| compound | symmetry | system | functional | remark | result | observed |
|---|---|---|---|---|---|---|
| LiMgPt4 | P-6 | +1.2% biaxial strain in the (0001) plane | DFT (PBEsol) | - | lattice constant a 4.797 Å; lattice constant c 4.487 Å; density 15.07 g/cm³; mean distance to the nearest neighbour 2.747 Å; shortest distance from Mg to its first shell of neighbours 2.764 Å; longest distance from Mg to its first shell of neighbours 2.770 Å | - |
| wurtzite CuCl | P63mc | - | DFT (PBE) | - | density 4.114 g/cm³; mean distance to the nearest neighbour 2.334 Å; lattice constant a 3.821 Å; lattice constant c 6.321 Å; mean distance from the Cl site to its 4 nearest neighbours 2.350 Å | a = 3.91, c = 6.42 Å (wurtzite, high-temperature phase); CuCl (nantokite, F-43m): density 4.14 g/cm³ (measured specific gravity) |
| Pb2ZrTiO6 | P4/mmm | at 5 GPa | PBE0 | - | calculated smallest direct gap 4.068 eV | - |
| Mg3SeTe2 | P-3m1 | - | DFT (PBEsol) | - | volume 23.9 Å³ per atom | - |
| BaPbTiSnO<sub>6</sub> | P4<sub>2</sub>/mmc, No. 131 | - | DFT (PBE) | - | calculated band gap 2.73 eV | - |
| NaFeSn<sub>2</sub>O<sub>6</sub> | C2/c, No. 15 | (001) biaxial strain, ε = -0.8% | r2SCAN meta-GGA | not the ground state | calculated band gap 1.55 eV | - |
| H2Cd2SiO5 | Imm2 | on the lattice of H2Zn2SiO5 | DFT (PBEsol) | - | calculated smallest direct gap 2.057 eV | - |
| ordered Si<sub>2.5</sub>Ge<sub>0.5</sub>C<sub>2</sub> | Cm, No. 8 | - | DFT (PBEsol) | - | volume 12.0 Å³ per atom | - |